Simulation summary

## Ti4RuCu3 (space group P4mm)
vdW-DF-cx results
density of states N(E) averaged over approximately E_F ± 0.2 eV: 0.876 states/eV per atom

## Sr2NiCu (space group Amm2)
DFT-r2SCAN results
density of states N(E) averaged over approximately E_F ± 0.2 eV: 0.528 states/eV per atom
average v_F: 4.421 10⁵ m/s
free-carrier plasma energy averaged over all directions: 3.526 eV
directionally averaged resistivity–mean free path product: 21.53 10⁻¹⁶ Ω m²

## SrCaCuGa (space group Amm2), on the lattice of SrCaPdGa
DFT-PBEsol results
EPC constant λ: 0.426
electron mean free path (EMFP) at 300 K: 5.375 nm

## MnMoS4 (space group P2/m)
r2SCAN+rVV10 results
net magnetization: 0.77 μB/atom